Simulation summary

compound  system  functional  remark  shortest distance from the molecule's O to the surface's Co [Å]  shortest distance from the molecule's H to the surface's O [Å]  elongation of the molecule's most stretched O-H bond on adsorption [%]  net Bader charge of the adsorbed molecule [e]
(0001) surface of wurtzite CoO bearing 5.7 bridging OH groups per square nanometre, representing cobalt native oxide  ethanol adsorbed, 1.40 nm² cell  r2SCAN+rVV10  includes a rearrangement of the surface  1.99  1.47  8  0.01